Computed values

formula, symmetry, functional, bulk elastic modulus [GPa]
LaPdGa2Si, I4mm, DFT-HSE06, 95